## single Sb adatom at an A step (with a square microfacet) of Au(111)
transition-state theory on PBEsol with r2SCAN+rVV10's prefactor results
remark: the same calculation in r2SCAN+rVV10 missed its lab check on barriers; the prefactor is assumed, and may be tenfold off; only a scale, as the barrier is under 3 kT
exchange rate per path for step descent at 100 °C: 1.9e+11 s⁻¹
exchange rate per path for step descent at 250 °C: 3.9e+11 s⁻¹
exchange rate per path for step descent at 400 °C: 5.9e+11 s⁻¹

## single Ag adatom at an A step (with a square microfacet) of Ti(0001)
transition-state theory on r2SCAN+rVV10 with PBEsol's prefactor results
remark: this method missed its lab check on barriers; the prefactor is assumed, and may be tenfold off
exchange rate per path for step descent at 25 °C: 410000 s⁻¹
exchange rate per path for step descent at 100 °C: 8.5e+06 s⁻¹
exchange rate per path for step descent at 250 °C: 2.7e+08 s⁻¹
exchange rate per path for step descent at 400 °C: 1.9e+09 s⁻¹

## a single Pt adatom at a close-packed step of Ag(100)
transition-state theory on PBEsol with r2SCAN+rVV10's prefactor results
remark: the same calculation in r2SCAN+rVV10 missed its lab check on barriers; the adatom is metastable, as it's lower once it enters or rearranges the surface; the prefactor is assumed, and may be tenfold off
exchange rate per path for step descent at 25 °C: 200000 s⁻¹
exchange rate per path for step descent at 100 °C: 5.4e+06 s⁻¹
exchange rate per path for step descent at 250 °C: 2.2e+08 s⁻¹
exchange rate per path for step descent at 400 °C: 1.8e+09 s⁻¹

## single W adatom at an A step (with a square microfacet) of Os(0001)
transition-state theory on PBEsol with r2SCAN+rVV10's prefactor results
remark: the same calculation in r2SCAN+rVV10 missed its lab check on barriers; the prefactor is assumed, and may be tenfold off
exchange rate per path for step descent at 25 °C: 1.1e-05 s⁻¹
exchange rate per path for step descent at 100 °C: 0.034 s⁻¹
exchange rate per path for step descent at 250 °C: 320 s⁻¹
exchange rate per path for step descent at 400 °C: 52000 s⁻¹

## a single Fe adatom at a B step (with a triangular microfacet) of Cu(111)
transition-state theory on PBEsol with r2SCAN+rVV10's prefactor results
remark: the same calculation in r2SCAN+rVV10 missed its lab check on barriers; the prefactor is assumed, and may be tenfold off
exchange rate per path for step descent at 25 °C: 6.1e+10 s⁻¹